First-principles data

ZrNbSr2O6 in P4/mmm, No. 123
functional: PBEsol
mean atomic volume: 13.5 Å^3/atom

Cu3AsSe3S in R3m, No. 160
functional: PBEsol
mean atomic volume: 18.9 Å^3/atom